Simulation summary

We ran r2SCAN on Sc3MgCu2 [P4/mmm] and found that its shear modulus is 40.8 GPa, its Young's modulus is 103 GPa, its Poisson ratio is 0.26, its density is 4.13 g/cm³, its hydrostatic bulk modulus is 70.2 GPa and its universal anisotropy index is 0.63.
When LaPd3Se4 [Pm-3n] is calculated with r2SCAN, the shear modulus is 27.6 GPa, the Young's modulus is 75.3 GPa, the Poisson ratio is 0.36, the density is 7.25 g/cm³, the hydrostatic bulk modulus is 91.8 GPa and the universal anisotropy index is 0.01.
We ran r2SCAN on Y2MgRh2 [Immm] and found that its shear modulus is 31.8 GPa, its Young's modulus is 86.0 GPa, its Poisson ratio is 0.35, its density is 6.51 g/cm³, its hydrostatic bulk modulus is 96.7 GPa and its universal anisotropy index is 0.65.
We ran r2SCAN on Sr2SmNbO6 [P21/c] and found that its shear modulus is 71.3 GPa, its Young's modulus is 183 GPa, its Poisson ratio is 0.29, its density is 5.88 g/cm³, its hydrostatic bulk modulus is 143 GPa and its universal anisotropy index is 0.20.
We ran r²SCAN+rVV10 on GaGeSbSe [P3m1] and found that its shear modulus is 18.4 GPa, its Young's modulus is 45.7 GPa, its Poisson ratio is 0.24, its density is 5.22 g/cm³, its hydrostatic bulk modulus is 22.7 GPa and its universal anisotropy index is 3.5.
When Y3Mg3Ir2Pd [P-62m] is calculated with r2SCAN, the shear modulus is 33.7 GPa, the Young's modulus is 90.1 GPa, the Poisson ratio is 0.34, the density is 7.38 g/cm³, the hydrostatic bulk modulus is 91.4 GPa and the universal anisotropy index is 0.34.
When VPd11 [Cmmm] is calculated with r2SCAN, the shear modulus is 59.5 GPa, the Young's modulus is 161 GPa, the Poisson ratio is 0.35, the density is 11.5 g/cm³, the hydrostatic bulk modulus is 183 GPa and the universal anisotropy index is 1.5.
When Y8Si3Te4Se [R-3m] is calculated with r²SCAN+rVV10, the shear modulus is 45.0 GPa, the Young's modulus is 111 GPa, the Poisson ratio is 0.23, the density is 5.33 g/cm³, the hydrostatic bulk modulus is 68.9 GPa and the universal anisotropy index is 0.76.
When C2H2KN9 [P21/c] is calculated with r²SCAN+rVV10, the shear modulus is 7.3 GPa, the Young's modulus is 19.7 GPa, the Poisson ratio is 0.35, the density is 1.97 g/cm³, the hydrostatic bulk modulus is 18.8 GPa and the universal anisotropy index is 6.0.
We ran r²SCAN+rVV10 on TiGeTe4 [Cmc21] and found that its shear modulus is 20.5 GPa, its Young's modulus is 49.9 GPa, its Poisson ratio is 0.22, its density is 6.17 g/cm³, its hydrostatic bulk modulus is 25.8 GPa and its universal anisotropy index is 1.2.
When Sr2CuAl7 [P-4m2] is calculated with r2SCAN, the shear modulus is 35.5 GPa, the Young's modulus is 89.3 GPa, the Poisson ratio is 0.26, the density is 3.33 g/cm³, the hydrostatic bulk modulus is 61.1 GPa and the universal anisotropy index is 0.02.
When CoMnS3 [P-1] is calculated with r2SCAN, the shear modulus is 34.5 GPa, the Young's modulus is 86.3 GPa, the Poisson ratio is 0.25, the density is 4.24 g/cm³, the hydrostatic bulk modulus is 47.0 GPa and the universal anisotropy index is 2.4.
When Nd4Os6O19 [I23] is calculated with r2SCAN, the shear modulus is 60.7 GPa, the Young's modulus is 156 GPa, the Poisson ratio is 0.28, the density is 9.33 g/cm³, the hydrostatic bulk modulus is 120 GPa and the universal anisotropy index is 2.0.
We ran r2SCAN on MnCu4Zn5 [P4/mmm] and found that its shear modulus is 43.9 GPa, its Young's modulus is 118 GPa, its Poisson ratio is 0.34, its density is 8.23 g/cm³, its hydrostatic bulk modulus is 123 GPa and its universal anisotropy index is 7.0.
When Co2Nb9S6 [P-62m] is calculated with r2SCAN, the shear modulus is 57.8 GPa, the Young's modulus is 150 GPa, the Poisson ratio is 0.30, the density is 6.14 g/cm³, the hydrostatic bulk modulus is 122 GPa and the universal anisotropy index is 0.15.
We ran r2SCAN on K3MnCrO8 [R3m] and found that its shear modulus is 16.0 GPa, its Young's modulus is 40.9 GPa, its Poisson ratio is 0.28, its density is 2.89 g/cm³, its hydrostatic bulk modulus is 30.7 GPa and its universal anisotropy index is 0.16.
We ran r2SCAN on La2PdSi3 [P6/mmm] and found that its shear modulus is 61.7 GPa, its Young's modulus is 152 GPa, its Poisson ratio is 0.23, its density is 5.88 g/cm³, its hydrostatic bulk modulus is 94.0 GPa and its universal anisotropy index is 0.14.
We ran r2SCAN on Sr2Pt7ZnP3 [I-4m2] and found that its shear modulus is 52.9 GPa, its Young's modulus is 142 GPa, its Poisson ratio is 0.35, its density is 12.5 g/cm³, its hydrostatic bulk modulus is 152 GPa and its universal anisotropy index is 0.30.
When Zr2PdGa3 [P63/mmc] is calculated with r2SCAN, the shear modulus is 72.1 GPa, the Young's modulus is 184 GPa, the Poisson ratio is 0.27, the density is 8.12 g/cm³, the hydrostatic bulk modulus is 135 GPa and the universal anisotropy index is 0.01.
When Ca6O5F [C2/m] is calculated with r2SCAN, the shear modulus is 72.5 GPa, the Young's modulus is 176 GPa, the Poisson ratio is 0.22, the density is 3.39 g/cm³, the hydrostatic bulk modulus is 104 GPa and the universal anisotropy index is 0.06.
We ran r2SCAN on KAg2PS4 [I-42m] and found that its shear modulus is 14.9 GPa, its Young's modulus is 39.9 GPa, its Poisson ratio is 0.34, its density is 3.79 g/cm³, its hydrostatic bulk modulus is 38.0 GPa and its universal anisotropy index is 1.1.
We ran r2SCAN on Ti2VIr2CuAl2 [P-4m2] and found that its shear modulus is 95.8 GPa, its Young's modulus is 247 GPa, its Poisson ratio is 0.29, its density is 9.51 g/cm³, its hydrostatic bulk modulus is 194 GPa and its universal anisotropy index is 0.74.
We ran r2SCAN on ScHfCu4 [P4/mmm] and found that its shear modulus is 52.5 GPa, its Young's modulus is 139 GPa, its Poisson ratio is 0.32, its density is 8.91 g/cm³, its hydrostatic bulk modulus is 129 GPa and its universal anisotropy index is 1.7.
When SnIrTe [P21] is calculated with r2SCAN, the shear modulus is 72.3 GPa, the Young's modulus is 180 GPa, the Poisson ratio is 0.24, the density is 10.7 g/cm³, the hydrostatic bulk modulus is 115 GPa and the universal anisotropy index is 0.42.